First-principles data

Within AM05+SOC, VMoP₂ in P6₃/mmc is found to have a density of states within about 0.2 eV of the Fermi energy of 0.540 states/eV per atom.
LuNi₂Al₅ in Immm was studied in DFT-r2SCAN, where its density of states within about 0.2 eV of the Fermi energy equals 0.272 states/eV per atom.
Within DFT-HSE06, MgLa3Fe in Pm-3m is found to have a density of states within about 0.2 eV of the Fermi energy of 0.673 states/eV per atom.
Within HISS+SOC, Hf₂Zr₂C₃O in R3̄m (at 10 GPa) is found to have a density of states within about 0.2 eV of the Fermi energy of 0.215 states/eV per atom.